Calculated properties

compound  space group  system  functional  remark  result
gas-phase dissociation AlMe3(NMe3)⁺ → AlMe2(NMe3) + CH3⁺  -  -  ωB97M-V//ωB97X-D3(BJ)  not checked against measurements  ΔE_diss(0 K) 5.75 eV
clean tungsten (110) surface  -  reaction C4H7O* + H2O → butanal + OH* at a full inhibitor layer of butanal (bound by butanal → C4H7O* + ½ H2; 4.0 per nm²), 1.48 nm² cell  r2SCAN+rVV10  this method missed its lab check on layers' densities and losses  reaction energy from the separated reactants to the adsorbed products -0.38 eV
nitrogen incorporated in place of oxygen in an amorphous oxide of In, Ga and Zn in the atomic ratio 10:1:1  -  at an O site originally bonded to In at 2.11 Å, In at 2.18 Å, In at 2.20 Å, In at 2.44 Å, Fermi level at the conduction band minimum, against ½N2 and ½O2  DD-PBE0  a learned potential made the glass; not checked against measurements, and a related check on crystals missed; one site in one model  energy required to form the defect in charge state +1 4.80 eV; energy required to form the defect in charge state -1 3.97 eV
gaseous AlEtCl2  -  name: dichloro(ethyl)aluminium  ωB97X-D3(BJ)  -  net atomic charge of aluminum in the Hirshfeld scheme 0.55 e; Hirshfeld charge on the ethyl group -0.14 e; Hirshfeld net atomic charge on each chlorine -0.20 e
gaseous [Ti(CF3)4]2  -  -  PBE0-D3(BJ)  a species has a lower, rearranged form  electric dipole moment 0.68 D; HOMO energy level -8.89 eV; theoretical HOMO–LUMO gap 5.64 eV; zero-point energy (ZPE) 288.1 kJ/mol; S°_298 891 J/(mol K); harmonic wavenumber of the most intense infrared absorption 1261 cm^-1
amorphous oxide with a metal composition of In:Ga:Zn = 2:1:2  -  In atom (neighbours O at 2.09, 2.14, 2.17, 2.18, 2.29 and 2.29 Å; nearest metal Ga at 3.10 Å; 4.94 Å from the defect) at an O vacancy (charge +1; the missing O was bonded to 1 In, 1 Ga and 1 Zn; nearest metals Ga at 1.9 Å, Zn at 2.1 Å, Zn at 2.6 Å, In at 3.0 Å and Ga at 3.7 Å)  HSE06 on r2SCAN geometries  not checked against measurements; a learned potential made the glass; this method's Ga and In couplings were 30 to 70% too small in two measured radicals; the isotropic part lacks core polarization; this form is never the stable one in HSE06  ¹¹⁵In Fermi contact hyperfine coupling 68.6 MHz; ¹¹⁵In hyperfine interaction along the principal axis of weakest coupling 65.5 MHz; ¹¹⁵In HFCC (intermediate-magnitude principal component) 65.8 MHz; largest-magnitude principal value of the ¹¹⁵In hyperfine tensor 74.6 MHz
Si vacancy near the SiO2/4H-SiC interface, with SiO2 on both polar faces  -  6.4 Å into the 4H-SiC from interface 2, the C face, (000-1), of 4H-SiC against SiO2, at a site bonded to 4 C  r2SCAN  one site in one model; the same calculation in HSE06 missed its lab check  Hubbard U of the defect level, U_eff, with q = -2 as the middle charge state 0.34 eV; Hubbard U of the defect level, U_eff, with q = -3 as the middle charge state 0.47 eV
gas-phase dissociative ionization e⁻ + MoOCl(OMe) → MoCl(OMe) + O⁺ + 2 e⁻  -  -  r2SCAN-D4//ωB97X-D3(BJ)  not checked against measurements  thermochemical threshold E_th(0 K) 20.51 eV
the aqueous conversion of [Ti(SO4)2(H2O)4] (pentagonal bipyramidal, singlet, ligand bound by 3 sulfuryl O) to [Ti(HSO4)2(OH)2(H2O)2] (octahedral, singlet, ligand bound by 2 sulfuryl O, protonated at sulfuryl O ×2)  -  balanced by liquid water; ligand, in any protonation state: sulfate  r2SCAN-D4/SMD//B3LYP-D4 with no outer waters  not checked against measurements  standard Gibbs energy change (ΔG°, 25 °C) 9.3 kJ/mol
non-crystalline In-Ga oxide of metal composition In:Ga = 1:1  -  O atom (bonded to 2 In and 1 Ga; 3.09 Å from the defect) at an O vacancy holding one H (charge -1; as H on metal; the missing O was bonded to 3 In and 1 Ga; nearest metals In at 2.0 Å, Ga at 2.1 Å, In at 2.2 Å, In at 2.4 Å and Ga at 3.2 Å)  r2SCAN  such values missed their lab check; a learned potential made the glass; it may ionize in a larger cell; metals trap two of the electrons, and in HSE06 such forms are almost never as stable as charge +1  oxygen-17 quadrupolar coupling C_Q 5.55 MHz; electric field gradient asymmetry parameter 0.29
low-density amorphous structure of InGaZnO4 at 5.24 grams per cubic centimetre  -  In atom (bonded to 5 O; 3.97 Å from the defect) at interstitial H (charge -1; as a hydroxyl; nearest metals Ga at 2.5 Å, In at 2.6 Å, In at 2.9 Å, Ga at 2.9 Å and In at 3.0 Å)  r2SCAN  not checked against measurements; a learned potential made the glass; metals trap two of the electrons, and in HSE06 such forms are almost never as stable as charge +1; includes a lasting rearrangement of the glass; without the cell's charged background, about 0.2 eV higher per unit of positive charge; with the core hole its sign may differ  initial-state In 1s core-level binding energy shift relative to the In average in the defect-free film -0.18 eV; defect-induced initial-state shift in the In 1s binding energy of the same atom -0.14 eV
a free-standing (001) film of 6 cation layers cut from polar orthorhombic (Pca21) ZrO2  -  polar axis c, 1×2 cell, with 2 × (OH⁻ added on the positive face and H⁺ added on the negative face), doped with 1 Sr for Zr and 1 O vacancy per 53 Å² cell, dopants in the outermost cation layer at the polarization's negative face  r2SCAN+rVV10  this method missed its lab check  segregation energy from the film's middle (negative if favorable) -1.621 eV per Sr
a-GeS2  -  one He atom  transition-state theory on r2SCAN+rVV10  not checked against measurements; a learned potential made the glass; uncertain by an order of magnitude or more; a real film may be far more permeable; in some cells a lower path may be missing  log₁₀[P/(mol m⁻¹ s⁻¹ Pa⁻¹)] for the dilute gas at 25 °C, 5-cell median -17.7; log₁₀[P/(mol m⁻¹ s⁻¹ Pa⁻¹)] for the dilute gas at 200 °C, 5-cell median -15.9; log₁₀[P/(mol m⁻¹ s⁻¹ Pa⁻¹)] for the dilute gas at 400 °C, 5-cell median -15.0
elementary step CHCHCHCHCHCH* + * → CHCHCHCHCHC* + H* on Co(0001)  -  -  harmonic transition-state theory on r2SCAN+rVV10//rev-vdW-DF2  the same calculation in rev-vdW-DF2 missed its lab check on barriers; its magnetic state may differ from rev-vdW-DF2's  log10 of the forward rate constant in s⁻¹ at 200 °C 7.0; log10 of the forward rate constant in s⁻¹ at 300 °C 8.2; log10 of the forward rate constant in s⁻¹ at 400 °C 8.9; log10 of the site-normalized backward rate constant in s⁻¹ at unit coverages, 300 °C 8.3
Ta  Im-3m, No. 229  interstitial carbon, most stable site, C next to 6 Ta, C taken from CH4 with release of H2  r2SCAN+rVV10 on rescaled r2SCAN geometries  the same calculation in r2SCAN missed its lab check on heats of solution  E_sol (no ZPE) -0.02 eV; ΔE_sol (with r2SCAN ZPE correction) -0.57 eV
polar orthorhombic (Pca21) Hf0.5Zr0.5O2 with Y on 6.25% of the cation sites and Ta on 6.25% of the cation sites  -  stress-free, one quasi-random Hf14Zr14Y2Ta2O64 cell, single domain, axis 1 the long one and 3 along the polarization as counted from fluorite  PBEsol  not checked against measurements  elastic stiffness C44 84 GPa; elastic stiffness C55 85 GPa; elastic stiffness C66 123 GPa
2-atom iridium cluster supported on monolayer PtSe2 in the 1T phase  -  unreacted with the surface  r2SCAN+rVV10  this method missed its lab check; rests on an intact structure that is metastable against reacting with the surface; the flat form isn't level  energy of the heaped or upright form less the flat-lying form 0.19 eV
elementary step CCHCH2CCCH2CH2CO* + * → CCHCHCCCH2CH2CO* + H* on Ru(0001)  -  -  rev-vdW-DF2  -  C–H distance in the transition state, breaking bond 1.54 Å; magnitude of the imaginary frequency at the transition state in the rigid-slab approximation 903 cm^-1; total net Bader charge of the adsorbed species in the TS geometry -1.53 e; ZPE difference between transition state and initial state -0.19 eV
cyclic C(CH3)(O)CHCHCHCH adsorbed on the Rh(211) surface  -  -  RPBE//rev-vdW-DF2  the same calculation in rev-vdW-DF2 missed its lab check  ΔE_f (vs. CH4(g), H2O(g), H2(g)) 7.45 eV
non-crystalline In-Ga oxide of metal composition In:Ga = 1:5  -  O atom (bonded to 1 In and 2 Ga at 1.86 to 2.10 Å), defect-free, quenched sample 1  r2SCAN  such values missed their lab check; a learned potential made the glass  oxygen-17 quadrupolar coupling C_Q 6.64 MHz; electric field gradient asymmetry parameter 0.35
amorphous Si3N4 with 4.3 NH2 and 4.3 NH per nm²  -  reaction N-H* + SiMe2(nOct)(NMe2) → N-SiMe2(nOct)* + HNMe2 (SiMe2(nOct)(NMe2) = (dimethylamino)dimethyl(octyl)silane), 2.33 nm² cell, gas at 10 Pa  transition-state theory on HSE06-D3(BJ)//r2SCAN+rVV10  r2SCAN+rVV10 missed its lab check on sticking probabilities; its edge-sharing tetrahedra may be unusually reactive; one patch of a glass that a learned potential made; the slab has a lower form  Arrhenius activation energy of the reaction from the adsorbed state at 250 °C 1.55 eV; log10 of the surface reaction rate constant relative to the adsorbed state, k in s⁻¹, T = 250 °C -3.7; decadic logarithm of the reverse reaction rate constant, k in s⁻¹, at 250 °C -6.4; decadic logarithm of the reaction probability per incident molecule at 250 °C -13.0
monoclinic As2Se3  -  selenium-site carbon, on the 4e site with 2 As neighbours at a mean 2.41 Å, in the growth that favours it most, with chemical potentials relative to the elements of 0 eV for C and -0.23 eV for Se  r2SCAN+rVV10 with HSE06 band edges  a lower state may be missing; not checked against measurements  energy of formation for net charge 0 with the electron chemical potential at the VBM 2.86 eV; energy of formation for net charge -1 with the electron chemical potential at the VBM 4.65 eV; energy of formation for net charge -2 with the electron chemical potential at the VBM 5.99 eV; formation energy with the Fermi level at midgap 2.86 eV
SiO2  -  O primary knock-on atom (PKA), α-quartz structure, bonded to 2 Si, 180-atom cell at 0 K, kicked along [-0.37 -0.63 1 -0.83], 23° from pointing at a bonded neighbour, on a line that passes 0.6 Å from the Si atom 1.5 Å ahead  r2SCAN molecular dynamics  this method missed its lab check in oxides; the damage lies in a narrow window, as a stronger kick left none; from the kinematics of one head-on collision with a free atom  minimum incident H ion energy to transfer the threshold displacement energy (any surviving defect) 153 eV; minimum incident He ion energy to transfer the threshold displacement energy (any surviving defect) 53.4 eV; minimum incident B ion energy to transfer the threshold displacement energy (any surviving defect) 35.5 eV; minimum incident F ion energy to transfer the threshold displacement energy (any surviving defect) 34.5 eV; minimum incident Ar ion energy to transfer the threshold displacement energy (any surviving defect) 41.9 eV; minimum incident As ion energy to transfer the threshold displacement energy (any surviving defect) 59.0 eV
pristine TiN(100)  -  butylphosphonic acid adsorbed, 1.16 nm² cell  RPBE//r2SCAN+rVV10  not checked against measurements; the adsorbed molecule has all but reacted  molecular ΔE_ads (negative for binding) 0.10 eV